According to MACE-MPA-0 (machine-learned potential), the (010) surface of TiCoAl4 [Amm2] (5.9 Å film) has a surface energy of 1.50 J/m2. At the PET-OMAD-S (machine-learned potential) level, the (10-11) surface of hcp Ag [P63/mmc] (8.8 Å film) shows a surface energy of 1.08 J/m2. Experiment gives Ag (Fm-3m) a mean surface energy of 1.12 J/m² (solid at melting point). At the hybrid DFT (HSE06) level, Pd3AuIn (1 0 0) [Cmcm, No. 63] (4.6 Å thick film) (remark: doubtful: it includes the strain energy of another functional's geometry) shows a surface energy of 1.19 J/m2. According to hybrid DFT (HSE06), Hf3NbC2Si2 (11-20) [P3m1, No. 156] (4.8 Å thick film) (remark: doubtful: it includes the strain energy of another functional's geometry) has a surface energy of 2.39 J/m2. At the hybrid DFT (HSE06) level, Ti6CSb2 (1 0 1) [Fm-3m, No. 225] (19.1 Å thick film) (remark: doubtful: it includes the strain energy of another functional's geometry) shows a surface energy of 1.42 J/m2. At the HSE03 level, CaAg2GeSi (1 0 0) [I4mm, No. 107] (6.4 Å thick film) (remark: doubtful: it includes the strain energy of another functional's geometry) shows a surface energy of 1.00 J/m2. At the MACE-MPA-0 (machine-learned potential) level, LaMnSi (1 0 0) [P4/nmm, No. 129] (8.0 Å thick film) shows a surface energy of 0.84 J/m2. According to GAM, SrAgTaS4 (1 0 0) [P2_1/m, No. 11] (11.8 Å thick film) has a surface energy of 0.45 J/m2. At the DFT-PBEsol level, TbNi2B2C (1 0 0) [I4/mmm, No. 139] (7.0 Å thick film) shows a surface energy of 2.45 J/m2. According to MACE-MPA-0 (machine-learned potential), Cd4SnS5 (0 0 1) [I4/mmm, No. 139] (13.6 Å thick film) has a surface energy of 0.26 J/m2. At the MACE-MPA-0 (machine-learned potential) level, Hf2C (11-20) [R-3m, No. 166] (4.9 Å thick film) shows a surface energy of 2.35 J/m2. At the hybrid DFT (HSE06) level, Ga3Al2As2Sb3 (1 0 0) [I-4m2, No. 119] (8.4 Å thick film) (remark: doubtful: the cells may differ in a second way, such as a distortion that only some of them made, so their differences needn't come from the stated change) shows a surface energy of 0.59 J/m2. According to PBEsol+D3(BJ), the (010) surface of InSn3Bi [P21/m] (8.0 Å film) (remark: doubtful: it includes the strain energy of another functional's geometry) has a surface energy of 0.83 J/m2. According to PET-OMat-S (machine-learned potential), FeSeS (0 1 0) [P2_1/c, No. 14] (11.0 Å thick film) has a surface energy of 0.91 J/m2. At the optB88-vdW level, Ga4AlP3As2 (11-20) [R3m, No. 160] (7.8 Å thick film) (remark: doubtful: it includes the strain energy of another functional's geometry) shows a surface energy of 0.85 J/m2. At the DFT-PBEsol level, the (10-10) surface of In5AlAs6 [P31m] (12.7 Å film) shows a surface energy of 0.49 J/m2. At the HISS level, the (001) surface of Mn6Co5Ni [Immm] (18.0 Å film) (remark: doubtful: it includes the strain energy of another functional's geometry) shows a surface energy of 0.21 J/m2. At the DFT-PBEsol level, the (100) surface of BaCuSn3 [I4mm] (9.8 Å film) shows a surface energy of 0.57 J/m2. At the r2SCAN+D3(BJ)-ATM level, Mg2CdZn2S5 (1 0 0) [I-4m2, No. 119] (7.8 Å thick film) shows a surface energy of 0.67 J/m2. According to DFT-PBEsol, the (010) surface of Sr2FeTaO6 [P21/c] (5.6 Å film) (remark: not the ground state) has a surface energy of 0.97 J/m2. At the hybrid DFT (HSE06) level, the (10-11) surface of Li2SrAg2P2 [R-3m] (3.7 Å film) (remark: doubtful: it includes the strain energy of another functional's geometry) shows a surface energy of 0.92 J/m2. According to DFT-PBEsol, Zn2SeTe (1 1 0) [I-42d, No. 122] (14.5 Å thick film) has a surface energy of 0.37 J/m2. At the SOGGA level, Ta7Mo (11-20) [R-3m, No. 166] (11.5 Å thick film) (remark: doubtful: it includes the strain energy of another functional's geometry) shows a surface energy of 2.80 J/m2. According to N12, the (001) surface of Y4CuIn [P21/m] (8.4 Å film) (remark: doubtful: it includes the strain energy of another functional's geometry) has a surface energy of 1.28 J/m2.